Task: estimate the r2SCAN result for tetragonal MoSiSb (space group P4/nmm).
Answer: density 7.77 g/cm³, energy above competing phases 175 meV/atom, cohesive energy 4.39 eV/atom and states at Fermi level 0.62 per eV per atom

Q: What does a fit to the RPA's screening (on r2SCAN's bands) give for BaCaSi (space group Pnma)?
A: The inverse range of the screening is 1.14 Å⁻¹.

Task: estimate the r2SCAN result for a (010)-oriented surface of orthorhombic Sc4TaN5 (space group Immm).
Answer: surface energy 1.44 J/m2

Q: What does r2SCAN give for hexagonal Ba6IrGa2 (space group P-62m)?
A: The density is 5.58 g/cm³, the energy above competing phases is 111 meV/atom, the cohesive energy is 3.01 eV/atom and the states at Fermi level is 0.69 per eV per atom.

Q: What does r2SCAN+rVV10 give for monoclinic CsNaPtTe3 (space group P21/m)?
A: The density is 5.43 g/cm³, the energy above competing phases is 99 meV/atom and the cohesive energy is 3.33 eV/atom.

Task: estimate the G0W0 from r2SCAN result for monoclinic zinc azide (space group C2).
Answer: calculated band gap by G0W0 6.51 eV

Measurements on Rb2CO3 (P21/c) find a formation enthalpy of -1136 kJ/mol, or -1.9623 eV/atom (298 K).
Task: estimate the r2SCAN+rVV10 result for monoclinic rubidium carbonate (space group P21/c).
Answer: energy of formation -1.93 eV/atom

Q: What does r2SCAN give for the (0001) surface of Zr4CuC2 (space group P63/mmc)?
A: The surface energy is 1.65 J/m2.

Task: estimate the r2SCAN result for rhombohedral CaMn(BO3)2 (space group R-3c).
Answer: shear modulus 60 GPa and Young's modulus 157 GPa

Task: estimate the r2SCAN result for triclinic NdYGaAlO6 (space group P-1).
Answer: volume 10.9 Å³/atom

Q: What does r2SCAN give for a (10-1)-oriented surface of triclinic Cu15Mg8GaSi8Se24S8 (space group P1)?
A: The surface energy is 0.47 J/m2.

Q: What does r2SCAN+U give for rhombohedral Mg3Mo7O24 (space group R3)?
A: The energy of formation is -2.13 eV/atom.

Task: estimate the r2SCAN result for WMn3Si4 (space group R3).
Answer: shear modulus 93 GPa and Young's modulus 234 GPa

Q: What does r2SCAN give for a (001)-oriented surface of triclinic Ni3Ga2Al (space group P1) (spin polarisation off)?
A: The surface energy is 1.53 J/m2.

Task: estimate the r2SCAN+rVV10 result for monoclinic Cs2DyLuSe2S2 (space group Pm).
Answer: shear modulus 28 GPa and Young's modulus 69 GPa

Q: What does HSE06 give for cubic Er2V2O7 (space group Fd-3m) (remark: 4f levels left out)?
A: The calculated band gap is 2.04 eV.

Q: What does r2SCAN give for Ni3CoO6 (space group P-1)?
A: The energy of formation is -1.14 eV/atom.

Q: What does HSE06 give for trigonal MgNi2Ga2 (space group P-3m1)?
A: The net moment is 0.00 μB/atom.

Q: What does r2SCAN+U give for triclinic Sr7CuTa4V4O24 (space group P1)?
A: The density is 6.68 g/cm³ and the energy above competing phases is 54 meV/atom.

Task: estimate the r2SCAN+rVV10 result for triclinic Sc31As10S30 (space group P1).
Answer: elongation of the equilibrium shape 1.03, flatness of the equilibrium shape 1.04, share of the equilibrium shape on its main form of face 34 %, mean surface energy of the equilibrium shape 0.77 J/m², formation energy of a 5 nm particle -1.877 eV per atom and sphericity of the equilibrium shape 0.83

Q: What does r2SCAN give for a (0001)-oriented surface of trigonal Ti3Au4N2 (space group P-3m1)?
A: The surface energy is 0.86 J/m2.

Task: estimate the r2SCAN result for orthorhombic Tc5CoIr2 (space group Amm2).
Answer: density 14.13 g/cm³, energy above competing phases 48 meV/atom, cohesive energy 6.46 eV/atom and states at Fermi level 0.57 per eV per atom

Task: estimate the r2SCAN+rVV10 result for a (104)-oriented surface of tetragonal Cd14SnTe16 (space group P-42m) (remark: may be polar).
Answer: surface energy 0.42 J/m2

Task: estimate the r2SCAN+rVV10 result for Cs2RuRh3Sb4 (space group C222).
Answer: net moment 0.00 μB/atom

Q: What does the study of a defect in DD-RSH-CAM (with r2SCAN's lattice and size correction) give for an interstitial H atom in orthorhombic Cu3PSe2S2 (space group Pmn21)?
A: The defect's donor level by DD-RSH-CAM, below the conduction-band bottom is 1.19 eV, the defect's acceptor level by DD-RSH-CAM, above the valence-band top is 1.06 eV, the defect's deepest level by DD-RSH-CAM, from the nearer band edge is 1.06 eV and the formation energy of interstitial H⁺ at the valence-band top, from H2 gas, by DD-RSH-CAM is 1.01 eV.

As measured, Ga2Se3 (phase not stated) has a formation enthalpy of -406 kJ/mol.
Task: estimate the r2SCAN+rVV10 result for trigonal gallium(III) selenide (space group P3m1).
Answer: energy of formation -0.61 eV/atom

Task: estimate the r2SCAN+U+rVV10 result for CaNi4O8 (space group P63/mmc).
Answer: shear modulus 58 GPa and Young's modulus 148 GPa

Q: What does r2SCAN give for monoclinic K2Zn(SO4)2·6H2O (space group P21/c)?
A: The shear modulus is 12 GPa and the Young's modulus is 31 GPa.

Q: What does r2SCAN give for Ag2Al6AsP3S4 (space group P2/m)?
A: The net moment is 0.00 μB/atom.

Q: What does r2SCAN give for hexagonal CsSc2PaS4 (space group P-6m2) (remark: the magnetic order is undecided)?
A: The net moment is 0.19 μB/atom.

Q: What does r2SCAN give for Ru2Ir2Si3P (space group P21/c)?
A: The bulk modulus is 238 GPa.

Task: estimate the r2SCAN result for the (010) surface of AgHgCdTe3 (space group C2/m).
Answer: surface energy 0.19 J/m2